Computed values

Q: What does r2SCAN+rVV10 give for orthorhombic TlZnScS3 (space group No. 63) (elements: metals)?
A: The energy of the cheapest swap of two unlike atoms is 1.79 eV.

Task: estimate the r²SCAN result for monoclinic MgTi3N4 (space group No. 12).
Answer: energy of formation -1.77 eV per atom

Task: estimate the r²SCAN result for Ho4Sb3 (space group I-43d).
Answer: elongation of the equilibrium shape 1, flatness of the equilibrium shape 1, share of the equilibrium shape on its main form of face 46 %, mean surface energy of the equilibrium shape 1.03 J/m², formation energy of a 5 nm particle -0.938 eV per atom and sphericity of the equilibrium shape 0.98

Task: estimate the r²SCAN result for monoclinic Ga2Si2O7 (space group No. 15).
Answer: binding energy of a hydrogen-like donor 136.7 meV, orbital radius of a hydrogen-like donor 7.2 Å and static permittivity that screens a point charge 7.4

Task: estimate the r²SCAN result for orthorhombic DyFe2SiC (space group No. 63).
Answer: shear modulus 84 GPa and Young's modulus 211 GPa

Q: What does LDA give for tetragonal DyCuIn5 (space group No. 123)?
A: The volume is 21.6 Å³ per atom.

Q: What does r²SCAN give for the (103) surface of LaIn2 (space group Imma)?
A: The surface energy is 0.78 J/m².

Q: What does r2SCAN+rVV10 give for the (011) surface of KMg5Pt2 (space group Immm)?
A: The surface energy is 0.78 J/m².

Q: What does r2SCAN+rVV10, with faces that a learned potential relaxed and DFT didn't give for monoclinic In6Se7 (space group No. 11)?
A: The formation energy of a 5 nm particle, from slabs that a learned potential relaxed and DFT didn't is -0.558 eV per atom.

Task: estimate the r2SCAN+rVV10 result for CoAuSn2 (space group P-3m1).
Answer: volume 19.1 Å³ per atom

Q: What does r²SCAN give for ZrTi2Te (space group I-4)?
A: The density is 6.50 g/cm³, the energy above competing phases is 79 meV/atom, the cohesive energy is 4.77 eV/atom and the states at Fermi level is 0.80 per eV per atom.

Task: estimate the r²SCAN result for monazite-type BiPO4 (space group P21/c).
Answer: energy of formation -2.09 eV per atom
As measured, it has a formation enthalpy of -1173 kJ/mol (monoclinic).